{"formula": "intact N2 molecule in the interstitial space of amorphous In–Ga–Zn oxide (In/Ga/Zn = 2/3/1)", "case": "site beside a cavity, molecular N2 when q = 0, metal-bonded through only one N, N–Zn bond length 2.23 Å, n-type limit with E_F at the CBM, vs. N2 gas", "xc": "hybrid DFT (HSE06)", "remark": "a learned potential made the glass; not checked against measurements; without dispersion; one site in one model", "formation energy (charge 0) [eV]": 2.31}
{"formula": "F_O in amorphous Ga-Zn oxide (Ga:Zn = 1:2)", "case": "oxygen position formerly bound to four zinc atoms at 1.95, 1.97, 2.00 and 2.02 Å, Fermi level at the bottom of the conduction band, relative to half a molecule each of F2 and O2", "xc": "DFT (r2SCAN)", "remark": "a learned potential made the glass; not checked against measurements; one site in one model", "formation energy (charge +1) [eV]": -0.90}
{"formula": "CH2 on Si-precovered (16.1 nm⁻²), Si-terminated CoSi2(111)", "case": "1.12 nm² of surface per periodic cell", "xc": "RPBE//rev-vdW-DF2", "remark": "the same calculation in rev-vdW-DF2 missed its lab check on clean surfaces", "formation energy (against CH4(g) and H2(g)) [eV]": 1.74, "change in adsorption energy from the clean surface (positive if weaker) [eV]": 0.57}
{"formula": "N_O in amorphous Ga-Zn oxide (Ga:Zn = 5:1)", "case": "O site with bond lengths of 1.90, 1.92 Å (O–Ga) and 2.01, 2.12 Å (O–Zn) before defect formation, ε_F at the CBM, μ = ½E(N2) and ½E(O2)", "xc": "hybrid DFT (HSE06)", "remark": "a learned potential made the glass; not checked against measurements, and a related check on crystals missed; one site in one model", "formation energy (charge +1) [eV]": 6.26, "formation energy (charge -1) [eV]": 3.16}
{"formula": "atomic oxygen adsorbed on rhodium (111) with CH3C preadsorbed at 6.0 per nm²", "case": "1.01 nm² of surface per periodic cell", "xc": "RPBE//rev-vdW-DF2", "remark": "the same calculation in rev-vdW-DF2 missed its lab check on clean surfaces", "formation energy (against H2O(g) and H2(g)) [eV]": 0.97, "change in adsorption energy from the clean surface (positive if weaker) [eV]": 0.36}
{"formula": "Ta(CH3)(ads) on nitrogen-terminated ε-TaN(10-11)", "xc": "r²SCAN+rVV10//rev-vdW-DF2", "remark": "the same calculation in rev-vdW-DF2 missed its lab check", "formation energy (against Ta(s), CH4(g) and H2(g)) [eV]": 0.84}
{"formula": "cubic aluminum", "sg": "#225", "case": "point defect V_Al, larger 256-site supercell", "xc": "DFT (r2SCAN)", "remark": "this method missed its lab check on diffusion in compounds, but not in pure metals", "formation energy [eV]": 0.70}
{"formula": "flake-C13 adsorbed on Ru(0001)", "case": "flake-C13: three fused rings of six bare carbon atoms, around one that they share", "xc": "RPBE//rev-vdW-DF2", "remark": "the same calculation in rev-vdW-DF2 missed its lab check", "formation energy (against CH4(g) and H2(g)) [eV]": 24.24}
{"formula": "adsorbed CHC on Al/Ir-terminated IrAl(110)", "xc": "rev-vdW-DF2", "remark": "this method missed its lab check", "formation energy (against CH4(g) and H2(g)) [eV]": 2.89}
{"formula": "surface-bound cyclo[CH(Si)CHCHCHCH] on the Si-terminated RhSi(011) slab (MnP-type bulk cell with b < a < c)", "xc": "rev-vdW-DF2", "remark": "this method missed its lab check", "formation energy (against SiH4(g), CH4(g) and H2(g)) [eV]": 4.46}
{"formula": "SiH2F adsorbed on Si-terminated Mo3Si(110)", "xc": "RPBE//rev-vdW-DF2", "remark": "the same calculation in rev-vdW-DF2 missed its lab check", "formation energy (against HF(g), SiH4(g) and H2(g)) [eV]": -1.66}
{"formula": "adsorbed Al(CH3)3Cl on Al/Ni-terminated NiAl(110)", "xc": "rev-vdW-DF2", "remark": "this method missed its lab check", "formation energy (against Al(s), CH4(g), HCl(g) and H2(g)) [eV]": 0.30}
{"formula": "TiCpCl adsorbed on Al-terminated Al3Ti(110)", "xc": "rev-vdW-DF2", "remark": "this method missed its lab check", "formation energy (against Ti(s), CH4(g), HCl(g) and H2(g)) [eV]": 2.41}
{"formula": "an N vacancy near the interface of Si4O5N2 on Si(001)", "case": "3.0 Å into the amorphous Si4O5N2 from interface 2, at a site bonded to 3 Si, Fermi level at the VBM of Si, against N2 molecules", "xc": "hybrid DFT (HSE06)", "remark": "one site in one model; the defect moves or rebonds away from this site; not checked against measurements", "formation energy (charge +1) [eV]": 2.79, "formation energy (charge -1) [eV]": 3.96}
{"formula": "oxygen interstitial defect in amorphous In-Ga-Zn oxide of metal composition In:Ga:Zn = 2:1:3", "case": "at a site where it rests at charge 0 as a peroxide ion, with O bonded to Zn at 2.01 Å, Zn at 2.01 Å, Zn at 2.05 Å, and O bonded to Zn at 1.92 Å, In at 2.20 Å, Fermi level at the conduction band minimum, against ½O2", "xc": "HISS", "remark": "a learned potential made the glass; not checked against measurements, and a related check on crystals missed; a single hole may be bound too weakly; one site in one model", "formation energy (charge -1) [eV]": -0.12}
{"formula": "SiH2N(CH3)2 adsorbed on Ni/Si-terminated NiSi(010) (axes b < a < c)", "xc": "r²SCAN+rVV10//rev-vdW-DF2", "remark": "the same calculation in rev-vdW-DF2 missed its lab check", "formation energy (against CH4(g), NH3(g), SiH4(g) and H2(g)) [eV]": -0.42}
{"formula": "interstitial O atom in the vicinity of the a-SiO2/a-InGaZnO4 interface", "case": "z = 1.1 Å into a-InGaZnO4 (z = 0 at interface 2), nearest bonded atoms 3 In at q = +2, 1 Ga and 2 Zn at q = -2, ε_F = ε_VBM of a-InGaZnO4, μ set by molecular O2", "xc": "DFT (r2SCAN)", "remark": "one site in one model; not checked against measurements", "formation energy (charge -1) [eV]": 1.73}
{"formula": "Mo((CH3)3CN)(NH) adsorbed on Mo/N-terminated β-Mo2N(001)", "xc": "r²SCAN+rVV10//rev-vdW-DF2", "remark": "the same calculation in rev-vdW-DF2 missed its lab check; the program warned about an electronic state", "formation energy (against Mo(s), CH4(g), NH3(g) and H2(g)) [eV]": 1.60}
{"formula": "CF3C(O)CC(CF3)O adsorbed on θ-CuAl2(001) with Al termination", "xc": "r²SCAN+rVV10//rev-vdW-DF2", "remark": "the same calculation in rev-vdW-DF2 missed its lab check", "formation energy (against H2O(g), CH4(g), HF(g) and H2(g)) [eV]": 7.97}
{"formula": "molecular O2 at an interstitial site in a-Ga-Zn-O (Ga:Zn atomic ratio 1:1)", "case": "site next to a void, relaxing at q = 0 to triplet O2 with no O–metal bonds, Fermi level at the CBM, referenced to gas-phase O2", "xc": "hybrid DFT (HSE06)", "remark": "a learned potential made the glass; not checked against measurements, and a related check on crystals missed; without dispersion; one site in one model", "formation energy (charge 0) [eV]": 0.81, "formation energy (charge -1) [eV]": -0.22, "formation energy (charge -2) [eV]": -1.12}
{"formula": "Nb(cyclo[CCHCHCHCH])Cp adsorbed on Si-terminated NbSi2(10-12)", "xc": "rev-vdW-DF2", "remark": "this method missed its lab check", "formation energy (against Nb(s), CH4(g) and H2(g)) [eV]": 9.10}
{"formula": "cyclo[C(CH2CH3)CHCH(O)CHCHCH] surface species on molybdenum (111)", "xc": "rev-vdW-DF2", "remark": "this method missed its lab check", "formation energy (against CH4(g), H2O(g) and H2(g)) [eV]": 5.27}
{"formula": "F on O's site in amorphous In-Ga oxide (In:Ga = 1:2)", "case": "at an O site originally bonded to Ga at 1.89 Å, Ga at 2.10 Å, In at 2.21 Å, In at 2.24 Å, Fermi level at the conduction band minimum, against ½F2 and ½O2", "xc": "HSE06 (relaxed in HSE06)", "remark": "a learned potential made the glass; not checked against measurements; one site in one model", "formation energy (charge +1) [eV]": -0.94}
{"formula": "WF adsorbed on the W(110) surface", "xc": "rev-vdW-DF2", "remark": "this method missed its lab check", "formation energy (against W(s), HF(g) and H2(g)) [eV]": -0.52}
{"formula": "hydrogen interstitial defect in amorphous In-Ga-Zn oxide of metal composition In:Ga:Zn = 3:1:2", "case": "site-averaged, E_F at the CBM, relative to ½H2", "xc": "DFT (r2SCAN)", "remark": "a learned potential made the glass; not checked against measurements", "formation energy (charge +1) [eV]": -1.12, "formation energy (charge -1, counting only the hydride at -1) [eV]": 1.40}
{"formula": "interstitial H near the interface of amorphous HfO2 on amorphous SiO2", "case": "4.0 Å into the amorphous HfO2 from interface 2, bonded to 1 O at charge +1, bonded to 3 Hf at charge -1, Fermi level at the VBM of amorphous HfO2, against H2 molecules", "xc": "DFT (r2SCAN)", "remark": "one site in one model; the H stays a proton, with its electrons on the stack's own atoms; not converged with the cell's size; not checked against measurements", "formation energy (charge 0) [eV]": 1.71}
{"formula": "interstitial O in non-crystalline In-Zn oxide of metal ratio In:Zn = 1:1", "case": "at a site where it rests at charge 0 as a peroxide ion, with O bonded to Zn at 2.04 Å, In at 2.21 Å, Zn at 2.27 Å, and O bonded to Zn at 2.07 Å, In at 2.17 Å, Zn at 2.28 Å, Fermi level at the conduction band minimum, against ½O2", "xc": "DD-PBE0", "remark": "a learned potential made the glass; not checked against measurements, and a related check on crystals missed; one site in one model", "formation energy (charge 0) [eV]": 0.65, "formation energy (charge -2) [eV]": -0.90}
{"formula": "interstitial H atom in the vicinity of the a-HfO2/a-InGaZnO4 interface", "case": "amorphous HfO2 layer, 3.7 Å away from interface 2, bonded to 1 oxygen when the charge is +1 and to 2 hafnium when it is -1, Fermi level at the top of the valence band of amorphous InGaZnO4, with respect to H2 molecules", "xc": "HISS", "remark": "one site in one model; its depth differs with its charge; not checked against measurements", "formation energy (charge -1) [eV]": 4.99}
{"formula": "substitutional F at the O site in a-InGaZnO with In:Ga:Zn = 1:2:1", "case": "replacing O that had bonds to Ga (1.88 Å), Zn (2.03 and 2.12 Å) and In (2.32 Å), n-type limit (E_F at CBM), ½F2 and ½O2 reservoirs", "xc": "DD-PBE0", "remark": "a learned potential made the glass; not checked against measurements; one site in one model; includes a lasting rearrangement of the glass", "formation energy (charge +1) [eV]": -0.21, "formation energy (charge -1) [eV]": -0.11}
{"formula": "Cl_O in amorphous In-Zn oxide (In:Zn = 1:3)", "case": "mean over sites, Fermi level at the conduction band minimum, against ½Cl2 and ½O2", "xc": "DD-PBE0", "remark": "a learned potential made the glass; not checked against measurements; the sites that gave a value needn't be typical; some sites trap no further electrons; some of its traps are shallow in r2SCAN, and may ionise in a larger cell", "formation energy (charge -1) [eV]": 3.85}
{"formula": "O atom adsorbed on Ir(111) at an O precoverage of 9.7 nm⁻²", "case": "1.03 nm² of surface per periodic cell", "xc": "r²SCAN+rVV10//rev-vdW-DF2", "remark": "the same calculation in rev-vdW-DF2 missed its lab check on clean surfaces; the search may have missed a lower arrangement of the layer", "formation energy (against H2O(g) and H2(g)) [eV]": 1.52, "change in adsorption energy from the clean surface (positive if weaker) [eV]": 1.09}
{"formula": "CH2CHCHC adsorbed on Ru/Si-terminated CsCl-type RuSi(110)", "xc": "RPBE//rev-vdW-DF2", "remark": "the same calculation in rev-vdW-DF2 missed its lab check", "formation energy (against CH4(g) and H2(g)) [eV]": 5.89}